{"formula": "rhombohedral CdB2SiO6", "sg": "R-3", "case": "lattice parameters set to CdB2GeO6 values", "xc": "DFT (r2SCAN)", "remark": "without LO-TO splitting", "top zone-centre optical mode [cm^-1]": 1207}
{"formula": "TiPtSe4", "sg": "P-3m1", "xc": "r2SCAN+D3(BJ)-ATM", "cell volume per atom [Å³ per atom]": 22.1}
{"formula": "tetragonal CaPdAgSi2", "sg": "I-4m2", "xc": "N12", "density of electronic states g(E) within roughly 0.2 eV on either side of the Fermi level [states/eV per atom]": 0.423}
{"formula": "tetragonal CaCu2P4", "sg": "I4/mmm", "xc": "DFT-PBEsol", "density of electronic states g(E) within roughly 0.2 eV on either side of the Fermi level [states/eV per atom]": 0.344, "Hill shear modulus [GPa]": 23.35, "Young's modulus E in the Hill approximation [GPa]": 64.61, "C11 [GPa]": 151.8, "C12 [GPa]": 59.41, "C13 [GPa]": 74.37}
{"formula": "monoclinic VPtGe", "sg": "P21/m", "xc": "rMS-RPBEl", "density of electronic states g(E) within roughly 0.2 eV on either side of the Fermi level [states/eV per atom]": 0.497}
{"formula": "monoclinic LuSc2S4", "sg": "C2/m", "xc": "WC", "remark": "doubtful: it includes the strain energy of another functional's geometry", "ΔEf [eV per atom]": -2.15}
{"formula": "orthorhombic ZrSi2CGe2", "sg": "Imm2", "xc": "rev-vdW-DF2", "remark": "doubtful: it includes the strain energy of another functional's geometry", "ΔEf [eV per atom]": 0.11}
{"formula": "rhombohedral ordered Mg0.5Cd0.5O", "sg": "R-3m", "case": "(0001) plane strained biaxially by -1%", "xc": "rev-vdW-DF2", "energy relative to the unstrained structure [meV per atom]": 2.098, "mean in-plane stress σ∥ (positive = tensile) [GPa]": -2.771}